Computed values

We ran TASK on interstitial H atom in the vicinity of the a-HfO2/a-SiO2 interface (4.0 Å into the amorphous HfO2 from interface 1, bonded to 1 O at charge +2, bonded to 3 Hf at charge -1) (remark: one site in one model; a metastable level in HSE06; the glass itself may hold the carrier; the H stays a proton, with its electrons on the stack's own atoms; the same calculation in HSE06 missed its lab check) and found that its trap energy E_T − E_V for the +1/0 transition, with respect to the a-HfO2 valence band is 5.22 eV.
We ran ωB97X-D3(BJ) on the gas-phase reaction Hf(CH3)2Cp2 + Si(OH)3(Si(OH)3) → Hf(Si(OH)3)(CH3)Cp2 + Si(OH)3(CH3) (second reactant: a molecular model of an oxygen vacancy, which is an Si-Si bond; surface modeled: silica) and found that its ΔS_rxn at 298 K and 1 bar is 16.1 J/(mol K) and its reaction zero-point energy change ΔE_ZPE is 0.4 kJ/mol.
When polar orthorhombic (Pca21) Hf0.5Zr0.5O2 with Al on 3.12% of the cation sites and H on 1.56% of the anion sites (stress-free, one quasi-random Zr16Hf15AlO63H cell, uniform polarization reversal through the tetragonal structure) is calculated with HSE06 on r2SCAN+rVV10 geometries (remark: not checked against measurements), the barrier height for polarization switching is 47.8 meV per formula unit.
We ran LDA on wurtzite AlN with Zn on 8.33% of the cation sites and Ti on 8.33% of the cation sites ((0001) film at +2% biaxial strain, one quasi-random Al40Zn4Ti4N48 cell, uniform polarization reversal through the layered hexagonal structure) (remark: the same calculation in r2SCAN+rVV10 missed its lab check; real films switch at far lower fields) and found that its theoretical intrinsic coercivity from the steepest slope of the polarization-reversal path, forward is 20.1 MV/cm and its E_c,int from the path's maximum slope, backward direction is 19.6 MV/cm.